DFT results

r2SCAN+rVV10 run on Al6CdAs4Se4 in F-43m finished: calculated least direct gap = 1.38 eV
r2SCAN run on MgV2B6 (magnesium vanadium boride) in R-3m finished: density = 4.34 g/cm³, energy above competing phases = -21 meV/atom, cohesive energy = 5.95 eV/atom, states at Fermi level = 0.11 per eV per atom
the study of doping limits (r2SCAN, against HSE06's band edges) run on Mg2Mo3O8 in P63mc finished: p-type doping limit above the valence-band top = 0.56 eV, n-type doping limit below the conduction-band bottom = -0.31 eV
r2SCAN+rVV10 run on Hf25CsC20Sb10 in C2/m finished: bulk modulus = 64 GPa